We ran MACE-MPA-0 (machine-learned potential) on trigonal ordered Ga0.625Al0.375N [#156] and found that its cell volume per atom is 11.3 Å³/atom.